Hg3 Mg2 Te7 Zn2 (space group P1, triclinic) by r2SCAN → lattice parameter a 4.532 Å, lattice constant b 10.11 Å, cell length c 11.10 Å
Ga4 In7 Sr3 (space group P-1, triclinic) by r2SCAN → lattice parameter a 4.624 Å, lattice constant b 9.066 Å, cell length c 9.512 Å
Fe3 Ni5 Pt2 (space group P4/mmm, tetragonal) by PBEsol → lattice parameter a 2.579 Å, cell length c 17.66 Å, density ρ 12.03 g/cm³, mean nearest-neighbour (NN) spacing 2.496 Å, shortest interatomic distance 2.471 Å
Co6 Cu5 Ni1 (space group Pm, monoclinic) by r2SCAN → lattice parameter a 4.355 Å, lattice constant b 4.078 Å, cell length c 7.511 Å
Pd1 V7 (space group I4/mmm, tetragonal) by r2SCAN → lattice parameter a 4.225 Å, cell length c 11.97 Å
Cl2 Co1 S2 (space group C2/m, monoclinic) by r2SCAN → lattice parameter a 5.873 Å, lattice constant b 10.13 Å, cell length c 7.434 Å, density ρ 3.089 g/cm³, mean nearest-neighbour (NN) spacing 2.157 Å, β (conventional cell) 109.5 °
In3 Sc2 Se6 Y1 (space group C2/m, monoclinic), Pb on the In site (Pb_In) (site 1 of 2), 1 out of 9 by r2SCAN → lattice parameter a 6.892 Å, lattice constant b 11.99 Å, cell length c 8.114 Å, average nearest-neighbor distance at the 6-coordinate dopant site 3.259 Å, lattice volume change on a per-atom basis 0.295 %
CsAlSe2 (space group Ama2) by HSE06 → lattice parameter a 6.135 Å, lattice constant b 13.18 Å, cell length c 7.819 Å, density ρ 3.340 g/cm³, mean nearest-neighbour (NN) spacing 2.713 Å, shortest interatomic distance 2.388 Å
P4 W1 (space group C2/c, monoclinic), As on the P site (As_P) (next to 2 P and 2 W), 1 out of 24 by r2SCAN → lattice parameter a 5.345 Å, lattice constant b 11.17 Å, cell length c 5.891 Å, average nearest-neighbor distance at the 4-coordinate dopant site 2.401 Å, lattice volume change on a per-atom basis 0.849 %
Ba1 Ir1 Ni1 Si2 (space group I-4m2, tetragonal), Pt on the Ni site (Pt_Ni), 1 out of 5 by r2SCAN → lattice parameter a 4.002 Å, cell length c 12.73 Å, average nearest-neighbor distance at the 4-coordinate dopant site 2.424 Å, lattice volume change on a per-atom basis 1.044 %
Co3 Ge1 Y2 (space group P63/mmc, hexagonal) by r2SCAN → lattice parameter a 5.217 Å, cell length c 7.869 Å
La1 Rh3 (space group C2/m, monoclinic), Pt on the Rh site (Pt_Rh) (site 3 of 3), 1 out of 27 by r2SCAN → lattice parameter a 9.213 Å, lattice constant b 5.327 Å, cell length c 9.387 Å, average nearest-neighbor distance at the 7-coordinate dopant site 2.698 Å, lattice volume change on a per-atom basis 0.229 %
Ag2 In2 Se3 Te1 (space group C2, monoclinic) by r2SCAN → lattice parameter a 13.55 Å, lattice constant b 6.212 Å, cell length c 6.280 Å
C2 Ge2 Si3 Sn1 (space group P3m1, trigonal) by r2SCAN → lattice parameter a 3.606 Å, cell length c 24.07 Å
Fe1 Re1 (space group Pmma, orthorhombic) by PBEsol → lattice parameter a 4.158 Å, lattice constant b 2.630 Å, cell length c 4.458 Å, density ρ 16.49 g/cm³, mean nearest-neighbour (NN) spacing 2.547 Å, mean nearest-neighbour (NN) distance of rhenium for a coordination number of 12 2.588 Å
C5 W3 Zr3 (space group Cm, monoclinic), Hf on the Zr site (Hf_Zr) (site 1 of 2), dopant: Hf, 16.7% by r2SCAN → lattice parameter a 5.522 Å, lattice constant b 9.527 Å, cell length c 5.548 Å, average nearest-neighbor distance at the 5-coordinate dopant site 2.256 Å, lattice volume change on a per-atom basis -0.479 %